orthorhombic Y$_{3}$Pd$_{3}$Ga$_{8}$(121) slab (space group Immm, orthorhombic)
functional: r2SCAN
E$_{surf}$: 1.37 J/m2

hexagonal K$_{2}$TaSe$_{2}$ (space group P6$_{3}$/mmc, hexagonal)
functional: r²SCAN+rVV10
crystal density: 5.02 g cm⁻³
energy above the convex hull of competing phases: 362 meV per atom
cohesive energy: 3.90 eV per atom
Fermi-level density of states: 0.12 per eV per atom

rhombohedral Li$_{3}$Mg$_{22}$ZrGe$_{13}$(0001) slab (space group R3, rhombohedral)
functional: r2SCAN
remark: on the Mg12Zr side of (0001), N next to Zr, H to Ge and Zr
ΔE‡_diss(NH$_{3}$*, r²SCAN): 0.90 eV
r2SCAN transition-state energy for NH$_{3}$ dissociation: -0.64 eV
r2SCAN energy of NH$_{3}$ fragments coadsorbed on neighboring sites: -1.28 eV

Zn5Re2N8 (space group P-4)
functional: r2SCAN
net spin moment: 0.00 μ_B/atom

orthorhombic Rb$_{2}$FeO$_{4}$ (space group Pnma, orthorhombic)
functional: r²SCAN+U
crystal density: 3.78 g cm⁻³
energy above the convex hull of competing phases: 60 meV per atom

Cd2Zn4(NH2)3F9 (space group Pmn21)
functional: HSE06
net spin moment: 0.00 μ_B/atom

monoclinic Gd$_{7}$Cu$_{16}$WO$_{32}$ (space group C2, monoclinic)
functional: r²SCAN+U
shear modulus G: 68 GPa
modulus of elasticity in tension: 181 GPa

trigonal Al$_{2}$WO$_{6}$ (space group P321, trigonal)
functional: r2SCAN
bulk modulus B: 223 GPa

rhombohedral Rh$_{2}$(SO$_{4}$)$_{3}$ (space group R$\bar{3}$, rhombohedral)
functional: r²SCAN+rVV10
shear modulus G: 42 GPa
modulus of elasticity in tension: 108 GPa

orthorhombic Sm$_{2}$RhSi(001) slab (space group Amm2, orthorhombic)
functional: r2SCAN
E$_{surf}$: 0.86 J/m2

orthorhombic Cd$_{2}$OF$_{2}$ (space group Ibca, orthorhombic)
functional: r²SCAN+rVV10
net spin moment: 0.00 μ_B/atom

monoclinic BiMg$_{3}$Al$_{5}$Te$_{9}$ (space group Pm, monoclinic)
functional: r²SCAN+rVV10
calculated bandgap energy: 1.05 eV

monoclinic Ti$_{12}$O$_{23}$(O$_{2}$) (space group Cm, monoclinic)
functional: r2SCAN
energy above the convex hull of competing phases: 39 meV per atom

monoclinic YWSbO$_{6}$ (space group P2/c, monoclinic)
functional: r2SCAN
crystal density: 6.49 g cm⁻³
energy above the convex hull of competing phases: 6 meV per atom
cohesive energy: 6.09 eV per atom

tetragonal Sc$_{4}$MgCu$_{4}$Zn(100) slab (space group P4/m, tetragonal)
functional: r2SCAN
vacuum work function: 3.74 eV

tetragonal CaZn$_{2}$Ge$_{2}$ (space group I4/mmm, tetragonal)
functional: PBEsol
calculated bandgap energy: 0.00 eV

orthorhombic Ga$_{4}$SbP$_{3}$ (space group Pmn2$_{1}$, orthorhombic)
functional: r²SCAN+rVV10
crystal density: 4.68 g cm⁻³
energy above the convex hull of competing phases: 42 meV per atom
cohesive energy: 3.59 eV per atom

ScTc2 (space group Fd-3m)
functional: r2SCAN
crystal density: 7.94 g cm⁻³
cohesive energy: 5.80 eV per atom
Fermi-level density of states: 0.916 per eV per atom

Ba3(PO4)2 (space group R-3m)
functional: r2SCAN
shear modulus G: 37 GPa
modulus of elasticity in tension: 97 GPa

Hf12N13 (space group P31m)
functional: r2SCAN
calculated bandgap energy: 0.00 eV

MgMnO3 (space group R-3)
functional: r²SCAN+U
formation energy from the elements: -2.39 eV per atom

orthorhombic Be$_{4}$TeSe$_{3}$ (space group Pmn2$_{1}$, orthorhombic), carriers: holes
functional: HSE06
minimum effective mass of holes over all directions at the HSE06 level: 0.34 m₀
HSE06 hole effective mass along the heaviest direction: 1.10 m₀
assured DOS mass m$_{d}$* for holes from HSE06: 0.51 m₀
valence band complexity factor N$_{v}$*K* from HSE06: 1.0
assured N$_{v}$*K* for holes (HSE06): 1.0
minimum vertical separation between the two highest valence bands near the VBM (HSE06): 0.12 eV

orthorhombic BaCeO$_{3}$ (space group Pnma, orthorhombic)
functional: r2SCAN
crystal density: 6.30 g cm⁻³
energy above the convex hull of competing phases: -39 meV per atom
cohesive energy: 6.33 eV per atom
experimental value: density = 6.355 g/cm³ (perovskite type, X-ray cell volume)

monoclinic La$_{2}$Ni$_{7}$Al$_{3}$(10$\bar{1}$) slab (space group P2/m, monoclinic), spin-unpolarized
functional: r2SCAN
E$_{surf}$: 1.47 J/m2